[HSE06] 4H-zinc sulfide, Zn-site B (site 2 of 2), 1/16 substitution (remark: doubtful): theoretical maximum bandgap in the neighbourhood of the Fermi energy = 2.455 eV, net magnetic moment of the simulation cell (spin only) = 0.500 μB, largest single-site spin moment (m_max) = 0.083 μB; vs lab value: undoped ZnS (4H, P63mc): band gap = 3.85 eV